K2PI5 in I4mm was studied in r2SCAN, where its reciprocal of the direction-averaged inverse hole effective mass equals 1.370 m_e.